DFT results

Calculations on V2CrFe9 in P4/mmm with DFT-r2SCAN (remark: doubtful) yield a magnetic moment per atom of 1.1 Bohr magnetons per atom.
Calculations on K2BaCd2S4 in C2/m with DFT-r2SCAN yield an average electron effective mass of 0.32 m_e.
Calculations on MoAu4 in C2/m (under biaxial strain of +2% in the (010) plane) with EAM (force field) yield an E_strain of 2.943 meV/atom and a half-trace of the in-plane stress tensor (compression negative) of 1.291 GPa.
Calculations on Rb3VTe4 in I-43m with DFT (LDA) (remark: without LO-TO splitting) yield a highest optical phonon frequency at Γ of 305 cm⁻¹.
Calculations on Rh6PdCu in C2/m (ordering with C2/m symmetry, 50% of pairs unlike) with PET-OMAD-S (machine-learned potential) yield a mean atomic volume of 13 Å^3/atom.
With DFT (LDA), we obtain for Hf5Bi4 in I4/m (remark: doubtful: it includes the strain energy of another functional's geometry) a formation enthalpy of -0.2 eV/atom.
With DFT-r2SCAN, we obtain for Sc3Ti5N8 in R-3m (+2% uniaxial strain along [1-100]) a mean transverse normal strain of -0.409 %.
Calculations on SiH4 in C2/c with DD-r2SCANH yield an energy at which optical absorption first reaches 10 per micrometre of 10.53 eV, a reflectivity R(λ = 589 nm) of 3.793 %, a 589 nm refractive index of 1.484, an extinction coefficient at 589 nm of 0.000, a 193 nm refractive index of 1.601 and an extinction coefficient at 193 nm of 0.000.